Computed values

r2SCAN gives ternary skutterudite Rh<sub>2</sub>Ge<sub>3</sub>S<sub>3</sub> (space group R-3) a net magnetic moment μ of 0.00 μ_B/atom.
r²SCANh gives Al35GeAs18P18 (space group Pm) a net magnetic moment μ of 0.00 μ_B/atom.